Simulation summary

Task: estimate the GGA-PBEsol result for a neutral O-site vacancy (site 5 of 6) in orthorhombic NbO8Ti3 in Pmm2, #25 (24 atoms per supercell).
Answer: mean density of states in a window of roughly ±0.4 eV centred on EF 0.433 states/eV per atom

Task: estimate the GGA-PBE result for cubic HfO3Sr.
Answer: volume 14.4 A^3/atom

Task: estimate the GGA-PBEsol result for the (11-20) surface of InGaS3 in R3c (6.4 Å film).
Answer: ionization energy 6.30 eV

Measurements on Au (Fm-3m) find a mean surface energy of 1.4 J/m² (solid-vapor).
Task: estimate the EAM (force field) result for the (1 1 0) surface of face-centered cubic Au (8.7 Å thick).
Answer: specific surface energy 0.98 J/m2

Q: What does MACE-MPA-0+D3(BJ) (machine-learned potential) give for the (11-20) surface of rhombohedral As3In5Sb2 in R3m, #160 (4.4 Å thick)?
A: The specific surface energy is 0.53 J/m2.

Task: estimate the rVV10 result for monoclinic Br2GeI2Pb in P2/m, #10.
Answer: a-axis lattice constant 6.620 Å, cell parameter along the b axis 4.316 Å, lattice constant c 7.562 Å, ρ 5.330 g/cm3, mean nearest-neighbor separation 2.987 Å and conventional unit-cell parameter β 90.77 °

Task: estimate the r²SCAN result for the (1 0 0) surface of orthorhombic BiNaS2 in Fdd2, #43 (9.9 Å thick).
Answer: electron affinity (EA) 3.81 eV

Q: What does r²SCAN give for a neutral Zn vacancy (site 5 of 5) in Mg3Zn5S8 in Pm (32-atom cell, from the pure elements)?
A: The ΔEf is 4.62 eV.